Task: estimate the PBEsol ΔSCF on r2SCAN+rVV10 geometries result for a C atom (in C4H10Al; bonded to 3 H and C; C-C 1.53 Å) of reacted AlEt3 (split into C4H10Al (on O) and C2H5 (on Ga)) on clean amorphous InGaZnO4 surface (adsorbate coverage of 0.86 per nm²) (remark: not checked against measurements; one small patch, and a learned potential made the glass; other products may be lower).
Answer: core-level C 1s binding-energy shift (relative to C bonded to 3 H and C in gaseous AlEt3) -0.78 eV

Q: What does HISS give for a Mg–Sn defect pair (Mg_{Si}–Sn_{Si}) in quartz (silica) (P3221, no. 154) (total magnetic moment 1 μB for q = +1 and 0 μB for q = 0) (remark: it has rearranged away from the named sites; the same atoms are lower as another defect)?
A: The mass-weighted displacement ΔQ between the charge states (+1/0) is 4.46 amu^½ Å and the largest displacement of an atom between the charge states (+1/0) is 0.54 Å.